crystal, space group, theory, remark, mixing energy relative to Sc2BiO2 and In2BiO2 in the I4/mmm structure [meV/atom]
ScIn3Bi2O4, Amm2, HSE06 hybrid DFT, doubtful: the cell and its end members may not have kept one structure, 4.070